Calculated properties

## m-hafnium oxide, Sr_Hf–Vac_O complex, charge -1, spin 1/2, on the O site with 3 Hf at a mean 2.08 Å, about C1 symmetry, nucleus: Hf with 7 O at 2.03 to 2.25 Å, 3.52 Å from the atom with the most spin
HSE06 results
remark: hardly checked against measurements for such a metal; the orbital term is left out, and may be large; the isotropic part lacks core polarization
¹⁷⁷Hf A-tensor eigenvalue of smallest magnitude: 14.9 MHz
principal component of A(¹⁷⁷Hf) with the second-largest magnitude: 15.4 MHz
¹⁷⁷Hf HFC principal value Aii (greatest in magnitude): 17.1 MHz